First-principles data

amorphous SiO2/HfO2 with an oxide layer of 75% Ba and 25% B by r²SCAN (remark: a learned potential made the glass) -> extra thickness 2.84 angstrom, relative energy per cation (crystalline oxide = 0) -1.31 eV
P42/nmc HfO2(001) on Pcca BiGaO3(100) by r²SCAN+rVV10 with HSE06 band edges -> band offset VBM(HfO2) − VBM(BiGaO3) -0.720 eV, band offset CBM(HfO2) − CBM(BiGaO3) 2.64 eV
CrIrO4 (space group Cmmm) by r²SCAN -> ρ 8.42 g/cc, energy relative to competing phases 2 meV/atom, cohesive energy per atom 5.24 eV per atom, total density of states (TDOS) at EF 0.28 per eV per atom
a-Nb0.7Hf0.3O2.35 on a 4H-SiC substrate by dielectric-dependent PBE0 (remark: a learned potential made the glass) -> calculated electronic band gap of the insulating layer 5.54 eV
ZnPS3/GeSe vdW heterojunction by r²SCAN+rVV10 -> binding energy per unit area 16.5 meV/Å^2, interlayer separation 3.41 angstrom, interface dipole energy -0.0787 eV
In0.5625Ga0.4375As/In0.8125Ga0.1875As0.5P0.5 on InP(001) by HSE06 + spin-orbit coupling -> band offset CBM(In0.8125Ga0.1875As0.5P0.5) − CBM(In0.5625Ga0.4375As) 0.145 eV, band offset VBM(In0.5625Ga0.4375As) − VBM(In0.8125Ga0.1875As0.5P0.5) 0.192 eV, calculated Eg(In0.5625Ga0.4375As) 0.601 eV, calculated Eg(In0.8125Ga0.1875As0.5P0.5) 0.938 eV
I4/mmm In(001) on P42/mnm RuO2(101), fit 3 by r²SCAN+rVV10 -> work of separation 1.80 J m⁻², minimum distance across the interface d_min 2.18 angstrom, interfacial contact potential -1.29 eV
Mg on top of CdTe(110) by r²SCAN -> interface energy E_int -0.459 J m⁻²
Al0.1875Ga0.8125Sb/InAs0.9375Sb0.0625 interface on GaSb(110) by HSE06 + spin-orbit coupling -> band offset CBM(InAs0.9375Sb0.0625) − CBM(Al0.1875Ga0.8125Sb) -1.06 eV, band offset VBM(Al0.1875Ga0.8125Sb) − VBM(InAs0.9375Sb0.0625) 0.467 eV, calculated Eg(Al0.1875Ga0.8125Sb) 0.802 eV, calculated Eg(InAs0.9375Sb0.0625) 0.209 eV
Pt2Ge on top of InAlP2(110) by r²SCAN -> interface energy E_int 0.341 J m⁻²
InAl2P3 (space group Imm2, orthorhombic) by HSE -> smallest vertical energy difference, up to 5 eV, between the electron band and the next band near the conduction band edge in HSE06 0.66 eV
TaNi2(110) on WC(10-11), coincidence cell 3 by r²SCAN+rVV10 -> work of separation 5.00 J m⁻², minimum distance across the interface d_min 2.26 angstrom, interfacial contact potential 0.658 eV
TaN(10-10) (P-6m2) on YAlO3(100) by r²SCAN+rVV10 -> minimum distance across the interface d_min 2.09 angstrom, interface dipole potential 0.800 eV
Ge(100)/CaZrO3(010) heterojunction by r²SCAN+rVV10 with HSE06 band edges -> band offset VBM(Ge) − VBM(CaZrO3) 3.70 eV, band offset CBM(Ge) − CBM(CaZrO3) -1.26 eV
Nb2Se(100) on LaInO3(100) by r²SCAN+rVV10 -> minimum distance across the interface d_min 1.98 angstrom, interface dipole potential 0.391 eV
CuGaS2(110)/ScNiSb(110) heterojunction by r²SCAN+rVV10 with HSE06 band edges -> band offset VBM(CuGaS2) − VBM(ScNiSb) -0.908 eV, band offset CBM(CuGaS2) − CBM(ScNiSb) 0.915 eV
Y3Al5O12(110) covered by Ag(100) by r²SCAN+rVV10 with HSE06 band edges (remark: this method failed a lab check: a barrier's change between two metals on one substrate) -> Schottky barrier to the conduction band 2.80 eV, Schottky barrier to the valence band 3.45 eV
P31c Ge3N4(10-10) on Pm-3m KMgF3(100) by r²SCAN+rVV10 with HSE06 band edges -> band offset VBM(Ge3N4) − VBM(KMgF3) 3.82 eV, band offset CBM(Ge3N4) − CBM(KMgF3) -2.16 eV
C2/c Ba2ZnO3(001) on P63/mmc CuScO2(11-22), fit 2 by r²SCAN+rVV10 -> work of separation 2.18 J m⁻², minimum distance across the interface d_min 1.85 angstrom, interface dipole potential -1.76 eV
MgSb2O6(100)/tetragonal BaTiO3(100) heterojunction by r²SCAN+rVV10 with HSE06 band edges -> band offset VBM(MgSb2O6) − VBM(BaTiO3) -1.82 eV, band offset CBM(MgSb2O6) − CBM(BaTiO3) -1.84 eV
SrTiO3(100) on Sr2TiO4(001) by r²SCAN+rVV10 -> work of separation 2.98 J m⁻², minimum distance across the interface d_min 1.95 angstrom, interface dipole potential 2.60 eV
Fd-3m HfW2(110) on F-43m GaN(110) by r²SCAN+rVV10 with HSE06 band edges (remark: this method failed a lab check: a barrier's change between two metals on one substrate) -> Schottky barrier to the conduction band 0.963 eV, Schottky barrier to the valence band 2.04 eV
InAl2N3 (space group Cmc21, orthorhombic) by r²SCAN -> total magnetic moment per atom 0.0 μ_B/atom
In0.3125Al0.6875N/AlN interface on Al0.0625Ga0.9375N(0001) by HSE06 + spin-orbit coupling (remark: this method failed a lab check: barrier for holes) -> band offset VBM(In0.3125Al0.6875N) − VBM(AlN) 0.578 eV
MnAl(001) on LaBi(100) by r²SCAN+rVV10 -> work of separation 1.39 J m⁻², minimum distance across the interface d_min 2.73 angstrom, interfacial contact potential -0.141 eV
NbB(010) on InGaAs2(112) [zincblende (110)] by r²SCAN+rVV10 (remark: this method failed a lab check: work of separation) -> work of separation 2.93 J m⁻²
La2O2Te(101) on GdVO4(100) by r²SCAN+rVV10 -> work of separation 0.574 J m⁻², minimum distance across the interface d_min 2.56 angstrom, interface dipole potential -1.57 eV
P6/mmm YCu5(0001) on R-3 YI3(0001) by r²SCAN+rVV10 (remark: this method failed a lab check: work of separation) -> work of separation 0.393 J m⁻²
MgAl2O4(100) covered by YSe(100) by r²SCAN+rVV10 with HSE06 band edges (remark: this method failed a lab check: a barrier's change between two metals on one substrate) -> Schottky barrier to the conduction band 2.50 eV, Schottky barrier to the valence band 4.77 eV
Ca3Ti2O7(100)/CaO(100) heterojunction by r²SCAN+rVV10 with HSE06 band edges -> band offset VBM(Ca3Ti2O7) − VBM(CaO) -0.0316 eV, band offset CBM(Ca3Ti2O7) − CBM(CaO) -1.31 eV
SrBi2O4(100) on trigonal SiO2(10-11), coincidence cell 2 by r²SCAN+rVV10 -> work of separation 0.826 J m⁻², minimum distance across the interface d_min 1.59 angstrom, interface dipole potential -2.57 eV
GeS(100)/ZnTe(110) heterojunction by r²SCAN+rVV10 with HSE06 band edges -> band offset VBM(GeS) − VBM(ZnTe) 0.334 eV, band offset CBM(GeS) − CBM(ZnTe) -0.0110 eV